Simulation summary

Calculations on Pd on Zr's site in Zr (space group P63/mmc) with r²SCAN yield a μ(Pd) of 0 μ_B, a relaxation volume of -12.0 Å^3 and a minimum Pd-Zr distance of 3.10 Å.
Calculations on palladium diffusion by exchange with a vacancy in hafnium (space group P63/mmc) (on Hf's site, paired with a vacancy of Hf) with r²SCAN yield a magnetic moment of Pd at the transition state of 0 μ_B, a defect relaxation volume in the saddle-point configuration of -13.8 Å^3 and a minimum Pd-Hf distance at the transition state of 2.60 Å.